Computed values

With r2SCAN, we obtain for Ca2ZrTiSi2O10 (P-1) a crystal density of 3.73 g/cm³, an E_compound − E_competing phases of 10 meV per atom and an E_coh per atom of 6.64 eV per atom. Calculations on LaMg₃Ir (#11) with r2SCAN yield a width of the energy window where the principal components of Re ε differ in sign of 0.00 eV, a CIELAB chroma of 3, a perceptual lightness L* of 82, a CIE a* of -1, a CIE b* of 3 and a smallest eigenvalue of the plasma frequency tensor of 2.75 eV. Measurements on SiTe (amorphous) find an optical gap of 1.24 eV (mobility edge to mobility edge transition, pump-probe reflectivity). With G0W0 with spin-orbit coupling, we obtain for SiTe (#36) a computed bandgap of 1.13 eV. Calculations on CuCdAlS₃ (#8) with r2SCAN yield an optical dielectric constant calculated with r2SCAN of 6.07. With HSE06, we obtain for Cu₂HgGeSeS₃ (#8) a computed direct gap Eg^dir of 0.98 eV. With r2SCAN0, we obtain for Mg₃ZnTe₄ (#215) an ε(0) of 7.7. Calculations on elpasolite Cs₂NaBiCl₆ with r2SCAN yield an E_f of -1.88 eV per atom. Calculations on GdNiSb (F-43m) with r2SCAN yield a net magnetization of 0.00 μ_B/atom. Calculations on RbAuS₃ (#15) with phonons at Γ and the response to a field (r2SCAN+rVV10) yield an AMSET input static dielectric constant ε0 of 8.4 and an effective PO phonon energy ħω_PO of 8 meV. With HSE06+D3, we obtain for CaPb2O3 (Pnma) a net magnetization of 0.00 μ_B/atom. With HSE06, we obtain for LaCoN₃ (#12) a computed bandgap of 1.36 eV. With Boltzmann equation in r2SCAN, we obtain for InAlN₂ (#33) a ratio of coherence conductivity κc to total lattice thermal conductivity κL at room temperature (BTE with the r2SCAN functional) of 0.20 %, a max-to-min anisotropy ratio of the phonon thermal conductivity at room temperature from r²SCAN BTE calculations of 1.08, a lattice thermal conductivity along the least conductive direction at room temperature (BTE, r2SCAN) of 49.74 W/m·K, a r2SCAN BTE mode-averaged phonon linewidth normalized by frequency at room temperature of 0.41 % and an average lattice thermal conductivity at room temperature (r2SCAN) of 52.1 W/m·K.